Task: estimate the r2SCAN result for CeIrSi (space group P213).
Answer: mean Bader basin volume (Ce) 21.1 Å³, mean Bader basin volume (Ir) 28.9 Å³ and mean Bader basin volume (Si) 13.8 Å³

Q: What does r2SCAN give for LiRhZnSn (space group F-43m)?
A: The mean Bader basin volume (Li) is 3.2 Å³, the mean Bader basin volume (Rh) is 21.1 Å³, the mean Bader basin volume (Zn) is 14.8 Å³ and the mean Bader basin volume (Sn) is 21.4 Å³.

Task: estimate the r2SCAN result for SrNiZnGa (space group R3m).
Answer: mean Bader basin volume (Sr) 21.7 Å³, mean Bader basin volume (Ni) 19.8 Å³, mean Bader basin volume (Zn) 20.6 Å³ and mean Bader basin volume (Ga) 21.8 Å³

Q: What does r2SCAN give for Mg2HfNb3N6 (space group C2/m)?
A: The mean Bader basin volume (Mg) is 4.5 Å³, the mean Bader basin volume (Hf) is 10.4 Å³, the mean Bader basin volume (Nb) is 11.0 Å³ and the mean Bader basin volume (N) is 12.6 Å³.

Q: What does r2SCAN give for Pd8Al2Te (space group C2/m)?
A: The mean Bader basin volume (Pd) is 17.7 Å³, the mean Bader basin volume (Al) is 5.6 Å³ and the mean Bader basin volume (Te) is 19.7 Å³.

Task: estimate the r2SCAN result for Sc2CuIn3 (space group Pmm2).
Answer: mean Bader basin volume (Sc) 13.4 Å³, mean Bader basin volume (Cu) 19.4 Å³ and mean Bader basin volume (In) 26.5 Å³

Q: What does r2SCAN give for RhGaSb (space group F-43m)?
A: The mean Bader basin volume (Rh) is 19.7 Å³, the mean Bader basin volume (Ga) is 15.3 Å³ and the mean Bader basin volume (Sb) is 22.5 Å³.

Task: estimate the r2SCAN+rVV10 result for K4AuOCl (space group Cmcm).
Answer: mean Bader basin volume (K) 22.1 Å³, mean Bader basin volume (Au) 52.3 Å³, mean Bader basin volume (O) 19.4 Å³ and mean Bader basin volume (Cl) 43.5 Å³

Task: estimate the r2SCAN result for Sr2IrN2 (space group I4/mmm).
Answer: mean Bader basin volume (Sr) 17.8 Å³, mean Bader basin volume (Ir) 25.4 Å³ and mean Bader basin volume (N) 17.2 Å³

Q: What does r2SCAN+rVV10 give for C9H12CuN2O7 (space group P-1)?
A: The mean Bader basin volume (N) is 14.6 Å³, the mean Bader basin volume (H) is 3.9 Å³, the mean Bader basin volume (Cu) is 10.3 Å³, the mean Bader basin volume (C) is 8.2 Å³ and the mean Bader basin volume (O) is 16.2 Å³.

Task: estimate the r2SCAN result for Pr5NiPb3 (space group P63/mcm).
Answer: mean Bader basin volume (Pr) 24.6 Å³, mean Bader basin volume (Ni) 24.5 Å³ and mean Bader basin volume (Pb) 43.0 Å³

Q: What does r2SCAN give for YFe2SiP (space group I4mm)?
A: The mean Bader basin volume (Y) is 14.3 Å³, the mean Bader basin volume (Fe) is 12.5 Å³, the mean Bader basin volume (Si) is 16.1 Å³ and the mean Bader basin volume (P) is 18.6 Å³.